According to r2SCAN, Gd₄MgRh (space group F4̄3m, cubic) has a mean Bader charge (Mg) of -0.64 e.

According to r2SCAN+rVV10, Cs₃Ce₃SnS₈ (space group R3̄m, rhombohedral) has a mean Bader charge (Cs) of 0.81 e, a mean Bader charge (Ce) of 1.92 e, a mean Bader charge (Sn) of 1.49 e and a mean Bader charge (S) of -1.21 e.

At the r2SCAN level, La2CoZn16 (space group R3m) shows a mean Bader charge (La) of 1.40 e, a mean Bader charge (Co) of -0.12 e and a mean Bader charge (Zn) of -0.17 e.

At the r2SCAN level, K3CoO2 (space group Pnma) shows a mean Bader charge (K) of 0.78 e, a mean Bader charge (Co) of 0.30 e and a mean Bader charge (O) of -1.33 e.

According to r2SCAN, lithium iridate (Li₂IrO₃) (space group P1̄, triclinic) has a mean Bader charge (Li) of 0.90 e, a mean Bader charge (Ir) of 1.64 e and a mean Bader charge (O) of -1.15 e.

At the r2SCAN level, Na₆OsO₆(O₂) (space group P1̄, triclinic) shows a mean Bader charge (Na) of 0.88 e, a mean Bader charge (Os) of 2.92 e and a mean Bader charge (O) of -1.03 e.

According to r2SCAN, Mg14FeZn (space group Amm2) has a mean Bader charge (Fe) of -3.48 e and a mean Bader charge (Zn) of -2.57 e.

According to r2SCAN, CeMgPd₅P₂ (space group P4/mmm, tetragonal) has a mean Bader charge (Ce) of 1.65 e, a mean Bader charge (Mg) of 1.60 e, a mean Bader charge (Pd) of -0.47 e and a mean Bader charge (P) of -0.46 e.

According to r2SCAN, Ba₂LaIr (space group R3m, rhombohedral) has a mean Bader charge (Ba) of 0.49 e, a mean Bader charge (La) of 0.96 e and a mean Bader charge (Ir) of -1.94 e.

At the r2SCAN+rVV10 level, C16H13N3O5 (space group P21) shows a mean Bader charge (C) of 0.17 e, a mean Bader charge (H) of 0.07 e and a mean Bader charge (N) of -0.14 e.

At the r2SCAN+rVV10 level, Ba₂HgPuS₅ (space group Cc, monoclinic) shows a mean Bader charge (Ba) of 1.49 e, a mean Bader charge (Hg) of 0.48 e, a mean Bader charge (Pu) of 1.95 e and a mean Bader charge (S) of -1.08 e.

According to r2SCAN+rVV10, C₃₇H₂₈O₄ (space group I4̄, tetragonal) has a mean Bader charge (C) of 0.08 e and a mean Bader charge (H) of 0.07 e.

According to r2SCAN, Co₂RhPt₉ (space group P4/mmm, tetragonal) has a mean Bader charge (Co) of 0.79 e, a mean Bader charge (Rh) of 0.31 e and a mean Bader charge (Pt) of -0.21 e.

According to r2SCAN+rVV10, TlNpI6 (space group C2/m) has a mean Bader charge (Tl) of 0.63 e, a mean Bader charge (Np) of 1.85 e and a mean Bader charge (I) of -0.41 e.

According to r2SCAN, Zr₅TiNi₆ (space group C2/m, monoclinic) has a mean Bader charge (Zr) of 1.45 e, a mean Bader charge (Ti) of 1.33 e and a mean Bader charge (Ni) of -1.43 e.

According to r2SCAN, La4Pt9Al24 (space group P-1) has a mean Bader charge (Pt) of -4.49 e.

According to r2SCAN+rVV10, Ba₈Rh₂N (space group C2/m, monoclinic) has a mean Bader charge (Ba) of 0.72 e, a mean Bader charge (Rh) of -1.98 e and a mean Bader charge (N) of -1.82 e.

According to r2SCAN, MnNi₂Pd₈ (space group C2/m, monoclinic) has a mean Bader charge (Mn) of 0.96 e, a mean Bader charge (Ni) of 0.37 e and a mean Bader charge (Pd) of -0.21 e.

According to r2SCAN, Ba₄MgSbO₈ (space group Cmmm, orthorhombic) has a mean Bader charge (Ba) of 1.55 e, a mean Bader charge (Mg) of 1.76 e, a mean Bader charge (Sb) of 2.98 e and a mean Bader charge (O) of -1.37 e.

According to r2SCAN, Ba₃Mg₄In₂ (space group C2/m, monoclinic) has a mean Bader charge (Mg) of 0.28 e.

At the r2SCAN+U level, CaMn2AsO4 (space group C2) shows a mean Bader charge (Ca) of 1.58 e, a mean Bader charge (Mn) of 1.44 e, a mean Bader charge (As) of 1.08 e and a mean Bader charge (O) of -1.38 e.

At the r2SCAN level, NiPd8Cu2 (space group C2/m) shows a mean Bader charge (Ni) of 0.44 e, a mean Bader charge (Pd) of -0.12 e and a mean Bader charge (Cu) of 0.27 e.

At the r2SCAN level, WAl₄ (space group Cm, monoclinic) shows a mean Bader charge (Al) of 1.20 e.

According to r2SCAN+rVV10, Cs₂TaI₆ (space group Fm3̄m, cubic) has a mean Bader charge (Cs) of 0.83 e, a mean Bader charge (Ta) of 1.74 e and a mean Bader charge (I) of -0.57 e.

At the r2SCAN+rVV10 level, Ba₃AgU₂S₉ (space group P3m1, trigonal) shows a mean Bader charge (Ag) of 0.56 e, a mean Bader charge (Ba) of 1.59 e, a mean Bader charge (U) of 2.11 e and a mean Bader charge (S) of -1.06 e.

According to r2SCAN+rVV10, C19H12ClF3O3 (space group P-1) has a mean Bader charge (H) of 0.13 e.

According to r2SCAN+rVV10, C10H2F4 (space group P21/c) has a mean Bader charge (H) of 0.21 e.

At the r2SCAN level, MgZr (space group P4/nmm, tetragonal) shows a mean Bader charge (Mg) of 0.29 e.

At the r2SCAN+rVV10 level, Pu₂N₂F₇ (space group Cmmm, orthorhombic) shows a mean Bader charge (Pu) of 2.57 e, a mean Bader charge (N) of 0.00 e and a mean Bader charge (F) of -0.74 e.

According to r2SCAN, YMg₄Ga₂ (space group P4₂/mnm, tetragonal) has a mean Bader charge (Mg) of 1.19 e.

According to r2SCAN+rVV10, Yb2CdSe4 (space group Fd-3m) has a mean Bader charge (Yb) of 1.77 e, a mean Bader charge (Cd) of 0.88 e and a mean Bader charge (Se) of -1.10 e.

At the r2SCAN+rVV10 level, NbI3 (space group C2/c) shows a mean Bader charge (Nb) of 1.39 e and a mean Bader charge (I) of -0.46 e.